Computed values

Compound  Symmetry  System  Functional  Remark  Result
free-standing Hf₀.₅Zr₀.₅O₂ slab (parent phase: tetragonal P42/nmc, orientation: (101), cation layers: 5)  -  indexed on a 3.6 × 3.6 × 5.2 Å cell, Hf and Zr in alternate planes, with 1 H2O taken up on each face per 45 Å² cell  r2SCAN on r2SCAN+rVV10 geometries  not checked against measurements  E_rel w.r.t. monoclinic P21/c bulk and H₂O(g) at 0 K 302.3 meV per cation; energy of the parent bulk crystal relative to the bulk monoclinic (P21/c) phase 114.1 meV per cation
amorphous MoO3 with 4.1 OH per nm² (a model of molybdenum's native oxide)  -  reaction OH* + Hacac → acac* + H2O (Hacac = acetylacetone (enol)), 1.46 nm² cell, gas at 10 Pa  transition-state theory on r2SCAN+rVV10  this method missed its lab check on sticking probabilities; a structure isn't fully relaxed; an upper limit; one patch of a glass that a learned potential made  log10(r_net / s⁻¹) per site at 150 °C, competing reactions neglected 4.0; log10(r_net / s⁻¹) per site at 250 °C, competing reactions neglected 3.4; log10(r_net / s⁻¹) per site at 350 °C, competing reactions neglected 2.8; log10(r_net / s⁻¹) per site at 450 °C, competing reactions neglected 2.2
6-layer WS₂ slab with the stacking sequence AbA BcB AbA BcB AbA BcB  -  sites lettered from the bottom, anions in capitals  HSE06 on r2SCAN+rVV10 geometries  not checked against measurements  projected weight of the highest-energy valence band state on layer 6 from the bottom 3 %; conduction band edge at K with respect to the vacuum level above the slab -3.851 eV; fraction of the CBM state localized on layer 1 from the bottom 0.00 %; fraction of the CBM state localized on layer 2 from the bottom 0.00 %; fraction of the CBM state localized on layer 3 from the bottom 50 %; fraction of the CBM state localized on layer 4 from the bottom 0.00 %
fluorinated monoclinic ZrO₂(-111) surface at a F coverage of 18.0 nm⁻²  -  ligand transfer F* + SiCl4 → Cl* + SiFCl3, which hands Cl to a top Zr atom (originally bonded to 5 F and 3 O), 1.33 nm² cell  transition-state theory on ωB97M-V//r2SCAN+rVV10  r2SCAN+rVV10 missed its lab check on barriers; a higher saddle may lie on the way; the starting site has a lower form; the surface is metastable, as it has a lower form  log10 of the reaction rate per free site (s⁻¹) from the gas at 1 Torr and 150 °C -4.3; log10 of the reaction rate per free site (s⁻¹) from the gas at 1 Torr and 250 °C -3.4; log10 of the reaction rate per free site (s⁻¹) from the gas at 1 Torr and 350 °C -2.7; base-10 logarithm of the forward rate constant in s⁻¹ at 150 °C, with the adsorbed state as the initial state 1.3; base-10 logarithm of the forward rate constant in s⁻¹ at 250 °C, with the adsorbed state as the initial state 3.2; base-10 logarithm of the forward rate constant in s⁻¹ at 350 °C, with the adsorbed state as the initial state 4.5
previously adsorbate-free (10-10) face of GaN loaded with 3.0 HCl per square nanometer  -  removal of one surface atom as NH3(g), 0.99 nm² cell  r2SCAN+rVV10  not checked against measurements; an upper bound  minimum removal energy over the sites sampled, any ligands coming from the surface 6.03 eV
gaseous MoS3⁻  -  doublet, anion of: molybdenum trisulfide  ωB97X-D3(BJ)  -  harmonic frequency 1 of 6 (lowest to highest) 45 cm-1; harmonic frequency 2 of 6 (lowest to highest) 160 cm-1; harmonic frequency 3 of 6 (lowest to highest) 160 cm-1; harmonic frequency 4 of 6 (lowest to highest) 511 cm-1; harmonic frequency 5 of 6 (lowest to highest) 570 cm-1; harmonic frequency 6 of 6 (lowest to highest) 570 cm-1
otherwise bare Si(001)-(2×1) with one Sn atom immediately beneath the site  -  reaction H* + H* → H2(g) (recombinative desorption) at the two atoms of one dimer (Si-H and Si-H), 2.36 nm² cell  rev-vdW-DF2//r2SCAN+rVV10  not checked against measurements  energy of reaction to the separated products 1.78 eV; surface reaction energy excluding product desorption 1.72 eV; energy needed to release the adsorbed product into the gas phase 0.06 eV
polar orthorhombic (Pca21) Hf₀.₅Zr₀.₅O₂ with Y on 6.25% of the cation sites and compensating vacancies on 1.56% of the O sites  -  (111) film at -3% biaxial strain, one quasi-random Hf15Zr15Y2O63 cell, single domain, axis 1 the long one and 3 along the polarization as counted from fluorite  DFT-LDA  not checked against measurements  e33 -2.83 C/m²; e31 0.13 C/m²; e32 -2.06 C/m²; e15 0.17 C/m²; e24 1.01 C/m²
CF₃COOH on amorphous SiO₂ bearing 4.1 nm⁻² F  -  coverage 0.69 per nm², intact  rev-vdW-DF2//r2SCAN+rVV10  not checked against measurements; one small patch, and a learned potential made the glass; the surface is metastable, as it has a lower form  adsorbate binding energy Eb (more negative = stronger binding) -0.50 eV
amorphous Si₃N₄, surface groups: 4.3 NH₂/nm² + 4.3 NH/nm²  -  reaction [C2H3O2]* + Ru(dmbd)(CO)3 → [C2H3O2]Ru(dmbd)(CO)2* + CO (Ru(dmbd)(CO)3 = tricarbonyl(2,3-dimethylbutadiene)ruthenium) at a full inhibitor layer of acetic acid (bound by AcOH + NH2* → C2H3O2* + NH3; 4.3 per nm²), 1.16 nm² cell  rev-vdW-DF2//r2SCAN+rVV10  not checked against measurements; a spectator ligand has slipped on or left its metal; its edge-sharing tetrahedra may be unusually reactive; one patch of a glass that a learned potential made; the slab has a lower form  ΔE, separated reactants → separated products 1.39 eV
nitrogen-on-oxygen substitutional defect in amorphous indium-gallium-zinc oxide (In:Ga:Zn molar ratio of 3:1:2)  -  at an O site originally bonded to In at 2.08 Å, In at 2.09 Å, In at 2.12 Å  HSE06 (relaxed in HSE06)  a learned potential made the glass; not checked against measurements, and a related check on crystals missed; one site in one model  donor level (+/0) below Ec 0.91 eV; acceptor level (0/-) below Ec 0.27 eV; transition level (+/-) above Ev 1.63 eV; donor level (+/0) above Ev 1.31 eV; acceptor level (0/-) above Ev 1.96 eV
the gas-phase dissociative electron attachment e⁻ + IrOCl → IrCl + O⁻  -  -  CCSD(T)//ωB97X-D3(BJ)  not checked against measurements; some of this molecule's thresholds have a large triples correction; spin-contaminated  thermodynamic threshold energy at 0 K 4.11 eV
charge-compensated Be-doped tetragonal HfO₂ (P42/nmc) with Be on 3.12% of cation sites and vacancies on 1.56% of O sites  -  stress-free, one quasi-random Hf31BeO63 cell  r2SCAN+rVV10  the tetragonal cell is distorted, and is tetragonal only on average  volumetric mass density 10.302 g/cm^3
isolated Cu adatom on Ti(0001)  -  -  r2SCAN+rVV10  this method missed its lab check on metal adatoms  atomic adsorption energy with respect to the isolated atom (negative means binding) -3.616 eV
AuInLi₂  F-43m  -  RPBE  not checked against measurements; the phonons aren't converged  EPC constant λ 0.547; electron–phonon transport coupling parameter 0.546; ω_log 7.65 meV
H-loss channel forming Ge(NH₂)⁻ in DEA to gaseous GeH(NH₂)  -  -  CCSD(T)//ωB97X-D3(BJ)  not checked against measurements  thermodynamic threshold energy at 0 K 2.72 eV
gaseous Ta(NH2)4  -  name: tetraamidotantalum  ωB97M-V without VV10//ωB97X-D3(BJ)  not checked against measurements  mean static electronic polarisability 12.5 Å^3
Ga-Zn-O in the amorphous phase (Ga:Zn at. ratio 2:1)  -  O atom (bonded to 2 Ga and 1 Zn at 1.86 to 2.00 Å), defect-free, quenched sample 1  r²SCAN  such values missed their lab check; a learned potential made the glass  ¹⁷O NMR quadrupolar coupling parameter C_Q 3.22 MHz; asymmetry parameter η of the electric field gradient tensor 0.72
the reaction Cu(dmap)2* → Cu(dmap)* + dmap* on Al-terminated θ-CuAl2(001) precovered with 1.6 dmap per nm²  -  1.83 nm² cell, dmap: 1-dimethylamino-2-propoxide  r2SCAN+rVV10//rev-vdW-DF2  the same calculation in rev-vdW-DF2 missed its lab check on clean surfaces' barriers; the layer rearranges into a higher form than its reference, and a lower one may exist; the surface itself rearranges; the barrier may be far too high, as the top wasn't joined to the reactant; no saddle, as the path falls straight to the products  activation energy along the proposed path, from the adsorbed reactant 0.82 eV
gaseous Hacnac  -  name: 4-methylamino-3-penten-2-one  ωB97M-V//ωB97X-D3(BJ)  more diffuse functions might bind the anion more; the ion is at best metastable; a dipole-bound anion wouldn't show in this basis  electron affinity E(optimized neutral) − E(optimized anion) -0.43 eV
Ru(CH3NC(CH2)NCH3)(Me-amd) adsorbed on Ru(10-11)  -  Me-amd: N,N'-dimethylacetamidinate  optB88-vdW//rev-vdW-DF2  the same calculation in rev-vdW-DF2 missed its lab check  formation energy (reference phases: Ru(s), CH₄(g), NH₃(g), H₂(g)) 5.27 eV
adsorbed CF₄ on bare Ir(111)  -  coverage 0.98 per nm², intact  r2SCAN+rVV10  -  q_ads (Bader, net) -0.04 e; ΔΦ_ads -0.13 eV
Sn on Ga's site with added F near the interface of amorphous Al2O3 on amorphous InGaZnO4  -  2.5 Å into the amorphous InGaZnO4 from interface 1  HSE  one site in one model; includes a wider rearrangement of the stack; not checked against measurements  Eb(F) at EF = EV of a-InGaZnO₄ (vs. free F atom, Eb > 0 means bound) 1.53 eV; binding energy of F relative to a free F atom (positive if bound), Fermi level at midgap of amorphous InGaZnO₄ 2.84 eV; energy released on binding a free F atom, with the Fermi level at the conduction-band minimum of amorphous InGaZnO₄ 4.15 eV
bare (111)-oriented aluminum surface  -  surface Al atom (bonded to 6 Al, and to Cl and Mo of the adsorbate; 0.4 Å above the adsorbate-free surface's top heavy atom) beside intact adsorbed MoO2Cl2, coverage 0.91 per nm²  RPBE ΔSCF on r2SCAN+rVV10 geometries  its lab check passed, but had no case like this; partly dissociated, with a bond stretched by over 18%; at best metastable, as a reacted form is lower  Fermi-referenced Al 2p3/2 XPS binding energy calibrated to a single measured peak 73.13 eV; binding energy offset of the aluminum 2p3/2 photoemission peak from the substrate's own peak 0.48 eV
gas-phase dissociation MoCp2(NH2)2⁻ → MoCp(NH2)2⁻ + Cp  -  -  ωB97M-V//ωB97X-D3(BJ)  not checked against measurements; a ground state's spin is unsure  fragmentation energy at 0 K 2.36 eV
V_O in a-In-Ga-Zn-O (In:Ga:Zn = 1:4:1)  -  174-atom sample no. 1  r²SCAN  a learned potential made the glass; not checked against measurements  mean O-site energy relative to the most stable form identified, over all O sites, +2 charge state, local relaxations only 2.37 eV; site-to-site standard deviation of the energy across all O sites, charge state +2, local relaxation only 0.93 eV
AsSb₃Zr₅  P6₃/mcm  r2SCAN structure  r²SCAN  -  ballistic-limit conductance per cross-sectional area, current crossing the (0001) plane 0.498 ×10¹⁵ S/m²; ballistic-limit conductance per cross-sectional area, current crossing the (10-10) plane 0.364 ×10¹⁵ S/m²; ballistic-limit conductance per cross-sectional area, current crossing the (11-20) plane 0.368 ×10¹⁵ S/m²; ballistic-limit conductance per cross-sectional area, current crossing the (10-11) plane 0.462 ×10¹⁵ S/m²
interstitial N₂ in amorphous InGaZnO_x (In:Ga:Zn = 2:3:1)  -  at a site beside a void where it rests at charge 0 as an N2 molecule, with N bonded to no metal, and N bonded to no metal, Fermi level at the conduction band minimum, against N2 gas  HISS  a learned potential made the glass; not checked against measurements; without dispersion; one site in one model  formation energy of the defect in the 0 charge state 0.17 eV
one Mn atom on free-standing monolayer 1H-MoSe2 with a vacancy of one Mo and all its six Se neighbours  -  at the transition state for passing through  r2SCAN+rVV10  -  perpendicular distance from the mid-plane of the sheet 0.21 Å; net Bader charge of Mn 0.60 e; Hirshfeld moment on Mn 4.53 μ_B; net magnetic moment (spin) 3 μ_B; minimum Mn–Mo distance 3.00 Å; ΔE_def(sheet) 1.02 eV
gaseous Hf(OMe)4(CO)⁺  -  doublet, cation of: carbonyltetramethoxohafnium  ωB97X-D3(BJ)  -  zero-point energy 4.673 eV
fcc Cu(111)–C49 HfSi₂(001) contact  -  listed from the bottom up, matched at 19:4 surface cells, strained by up to 1.9%, each crystal's close-packed rows turned from the last one's by 1°  LAK + Landauer transport  the same calculation in r2SCAN missed its lab check on sharp joins of pure metals; an idealized interface; may not be converged  area-specific resistance 5.31 fΩ m²; average probability that an electron coming from the lower Cu is reflected 87.2 %; average reflection probability of electrons arriving from the overlying HfSi₂ 65.0 %; area-normalised Landauer conductance, G/A 0.1434 ×10¹⁵ S/m²
HCHO adsorbed on Si-terminated IrSi(011) (axes b < a < c)  -  -  RPBE//rev-vdW-DF2  the same calculation in rev-vdW-DF2 missed its lab check  adsorption energy ΔE_ads (exothermic negative) -1.18 eV; reaction energy to form it from the gases CH₄, H₂O and H₂ 1.19 eV